As-doped oxide etching by HF(aq) (cluster Si(OH)₃-OAs(OH)₂, Si-O bond broken), plus 3 explicit H2O, etchant conc. 1 M, proceeding associatively by PBE0-D3(BJ)/SMD//B3LYP-D4 (remark: this method missed its lab check; the change with temperature is unreliable) -> log10 of the Eyring rate per bond in s⁻¹ (80 °C, 1 mol/L of etchant) 4.1
the aqueous cleavage of the In-O bond of InF2(H2O)-OIn(OH)2(H2O) (a cluster model of In2O3) by HF, 3 further explicit waters, etchant at 1 mol/L, a path on which the metal first binds the new group by ωB97M-V/C-PCM//B3LYP-D4 (remark: this method missed its lab check; the change with temperature is unreliable; the metal has fewer neighbors than in many solids, so may react far more easily than its film; the metal may hold too few waters; ωB97M-V's barriers on metals are below measured ones; forms with a further bridge, which can be much lower, were left out) -> log10 of the Eyring rate per bond in s⁻¹ (80 °C, 1 mol/L of etchant) 3.8
the aqueous cleavage of the Hf-O bond of Hf(OH)3-OSi(OH)3 (a cluster model of a silicate of Hf) by HF with H3O⁺, 3 further explicit waters, etchant at 1 mol/L, its parts already together, a path on which the metal first binds the new group by LC-ωPBE-D3(BJ)/SMD//B3LYP-D4 (remark: this method missed its lab check; the change with temperature is unreliable; the metal has fewer neighbors than in many solids, so may react far more easily than its film; the metal may hold too few waters; ωB97M-V's barriers on metals are below measured ones; forms with a further bridge, which can be much lower, were left out) -> log10 of the Eyring rate per bond in s⁻¹ (80 °C, 1 mol/L of preassociated etchant) 2.8
H₂O₂-induced oxidation in water of the Ga–P linkage in a Ga(OH)₂(H₂O)–PH₂ cluster representing GaP, reactants plus 3 explicit H2O, etchant conc. 1 M, multistep oxidative route by LC-ωPBE-D3(BJ)/SMD//B3LYP-D4 (remark: this method missed its lab check; the change with temperature is unreliable; the metal has fewer neighbors than in many solids, so may react far more easily than its film; the metal may hold too few waters; ωB97M-V's barriers on metals are below measured ones) -> log10 of the Eyring rate per bond in s⁻¹ (80 °C, 1 mol/L of etchant) -8.3